DFT results

Within transition-state theory on r2SCAN+rVV10 (no better than guessing on published processes), the initial uptake of tricarbonyl(trimethylenemethane)ruthenium after the inhibitor acetic acid (100 Pa; a layer with a one-molecule gap in each cell wherever it stays) on TiN(111) with a monolayer of O occupying the next N sites and an H:O ratio of 1:3 in that layer, versus amorphous SiO2 with 4.1 OH per nm² (precursor at 10 Pa) (remark: this method missed its lab check on sticking probabilities; first steps on ideal surfaces, not a film's selectivity; one patch of a glass that a learned potential made; the limits are for a further step that takes 1 s or no time; the reference surface relaxed to a lower form; the slab has a lower form; this approach missed its lab check on selectivity; uptake on oxidised TiN is rough) is found to have a lower-bound log₁₀ uptake-rate ratio, oxidised TiN/SiO2, at 250 °C of -0.2 and an upper limit of the common logarithm of the ratio of the uptake rate on oxidized TiN to that on SiO2 at 250 °C of 2.1.